formula  space group  case  functional  remark  CBM effective mass [m_e]  experimental value
PbHg5S6  Pm  -  r²SCAN  -  0.23  -
NaLiTa2O6  R32  +4.5% uniaxial strain along [1-100]  PBE  -  0.53  -
orthorhombic ZnGeN2  No. 33  biaxially strained by +1.5% in the (001) plane  LDA  -  0.19  -
ordered MoS0.25Se1.75  No. 6  -  rVV10  doubtful  0.53  -
SnCSi2O8  C2  +3% biaxial strain in the (010) plane  PBE+D3(BJ)  -  0.72  -
MgZnHgTe3  No. 44  biaxially strained by -1% in the (001) plane  SCAN  -  0.08  -
ordered AlAs0.8Sb0.2  No. 160  -  PBEsol  -  0.32  -
ordered Hf0.25Zr0.75O2  No. 115  biaxially strained by -1.5% in the (001) plane  PBE  -  0.92  -
YSc2Ga2N5  R3m  -  PBE  -  0.43  -
Ta3SbO10  No. 6  -  LDA  -  0.64  -
M'-YTaO4  -  -0.8% uniaxial deformation along [100]  PBE  -  1.89  -
BiSbTe3  -  2D form  PBE  -  0.10  -
ordered Ba0.5Sr0.5TiO3  No. 225  biaxially strained by +1% in the (001) plane  GLLB-SC  -  0.77  -
ordered RbTa0.5Nb0.5O3  No. 25  under an applied pressure of 10 GPa  PBE  -  0.42  -
TiSiO4  Cmmm  -  revTPSS  -  0.82  -
elpasolite Cs2NaYF6  -  -  PBE  -  0.47  -
MgCdZn4O6  No. 10  -  PBEsol  -  0.18  -
CuSn2SbCl8  No. 99  -  PBE  -  1.26  -
MnGe3SSe3  No. 160  -  PBE  doubtful: the gap is so narrow that the bands may be inverted  0.14  -
ordered Hf0.25Zr0.75S2  No. 115  -  PW91  -  0.20  -
ScNbO4  P-4m2  on the lattice of AlNbO4  WC  doubtful  0.63  -
ordered Mg0.5Zn0.5O  No. 115  -  PBE+D3(BJ)  -  0.27  -
ZnS  No. 186  biaxially strained by +1.6% in the (11-20) plane  GLLB-SC  -  0.20  unstrained ZnS (phase not stated): electron mass 0.28 m_e (300 K)
ZnSiO3  No. 155  -1% uniaxial deformation along [0001]  PBEsol  -  0.32  -
AgCu5I6  No. 6  +1.5% uniaxial deformation along [010]  PBE+D3+SOC  -  0.16  -
HfGeO4  No. 115  -  LAK  -  0.30  -
ordered Na0.5Li0.5Cl0.5Br0.5  No. 160  -0.75% uniaxial deformation along [0001]  MS2  -  0.41  -
ordered Sc2Hf0.5Zr0.5SiO7  No. 8  -  LDA  -  2.16  -
ordered Cd0.25Mg0.5Zn0.25O  No. 6  +3.38% shear, axes [010] and [001]  PBEsol  -  0.24  -
zinc-blende GaN  No. 216  biaxially strained by +2% in the (110) plane  r2SCAN+D4  -  0.16  unstrained GaN (zincblende, F-43m): electron mass 0.15 m_e
PbSiCSe  R3m  at 2 GPa  GLLB-SC  -  0.37  -
Ba2CaTi3O9  No. 38  -  PBEsol  -  0.79  -